Aurivillius-phase SrBi2Ta2O9 in Cmc21, interstitial Mn by HSE06 => d_min(Mn–O), q = +7 1.60 Å, d_min(Mn–O), q = +5 1.65 Å, d_min(Mn–O), q = +4 1.76 Å, d_min(Mn–O), q = +3 1.87 Å, d_min(Mn–O), q = +2 1.86 Å, d_min(Mn–O), q = +1 1.99 Å
conversion of adsorbed Ru(cymene)(chd) into adsorbed Ru(cyclo[C(C(CH3)2)CHCHC(CH3)CHCH])(chd) and adsorbed H on Ru(0001) precovered with 5.7 CO per square nanometre, 1.59 nm² cell, chd: 1,3-cyclohexadiene, cymene: p-cymene by r²SCAN+rVV10//rev-vdW-DF2 (remark: the same calculation in rev-vdW-DF2 missed its lab check on clean surfaces' barriers; any barrier to entering the layer is left out) => transition-state level on the energy profile, with the gas-phase reactant as zero -2.01 eV